First-principles data

r²SCAN+rVV10 predicts that tin-doped monoclinic ZrO₂, S.G. P21/c, 3.12% cation-site doping, 1.56% of O sites vacant and uncompensated (stress-free, one quasi-random Zr31SnO63 cell) (remark: not checked against measurements) has a mean static dielectric constant at fixed strain of 20.6, a direction-averaged optical permittivity of 5.02, a smallest principal component of the clamped static dielectric tensor of 17.0, an intermediate principal value of the clamped static dielectric tensor of 21.6 and a highest principal static relative permittivity at constant strain of 23.1.
r²SCAN+rVV10 gives Hf₀.₅Zr₀.₅O₂:Gd,Ce (P21/c monoclinic), Gd on 12.5% and Ce on 6.25% of cation sites, compensating vacancies on 3.12% of O sites (stress-free, one quasi-random Hf13Zr13Gd4Ce2O62 cell) a mean static dielectric constant at fixed strain of 19.4, a smallest principal component of the clamped static dielectric tensor of 17.1, an intermediate principal value of the clamped static dielectric tensor of 19.8 and a highest principal static relative permittivity at constant strain of 21.3.